First-principles data

F2 adsorbed on bare monoclinic HfO2(001), coverage 0.95 per nm², reacted: split into 2 × F (on Hf), 1 F-F bond opened by r2SCAN+rVV10 (remark: the surface is metastable, as it has a lower form) -> closest bonding distance of adsorbate F to surface Hf 1.94 Å